Simulation summary

| Formula | System | Functional | Remark | Bader charge on C in the ground state [e] | Bader charge of C with the core hole (hole charge included) [e] | Increase in the adsorbate's Bader electron population with the core hole (an overestimate of the charge transfer) |
|---|---|---|---|---|---|---|
| bare α-quartz SiO$_{2}$(0001) surface closed by Si–O–Si bridges | C atom (in C3H8N; bonded to 3 H and C) of the adsorbed product of the step Hf(NEtMe)4 → Hf(NEtMe)3* + NEtMe*, adsorption density 0.70 nm⁻² | r2SCAN on r2SCAN+rVV10 geometries | the product may have lower forms | -0.02 | -1.12 | 0.09 |